Computed values

[DFT (r2SCAN)] 4H-carborundum, gallium replacing carbon, at the 2b Wyckoff position with 4 Si nearest neighbours, average distance 1.88 Å: distance from the Ga atom to its nearest neighbour, Si (charge +3) = 2.23 Å, displacement of the Ga atom from the lattice site (charge +3) = 0.06 Å, distance from the Ga atom to its nearest neighbour, Si (charge 0) = 2.15 Å, displacement of the Ga atom from the lattice site (charge 0) = 0.04 Å, distance from the Ga atom to its nearest neighbour, Si (charge -1) = 2.13 Å, displacement of the Ga atom from the lattice site (charge -1) = 0.00 Å
[DD-RSH-CAM] GeSi3 in P-4m2, gallium replacing silicon, at the 2g position of the ordered alloy, a site surrounded by 2 Si and 2 Ge atoms at 2.38 Å on average: distance from the Ga atom to its nearest neighbour, Si (charge 0) = 2.39 Å, displacement of the Ga atom from the lattice site (charge 0) = 0.04 Å, distance from the Ga atom to its nearest neighbour, Si (charge -1) = 2.40 Å, displacement of the Ga atom from the lattice site (charge -1) = 0.01 Å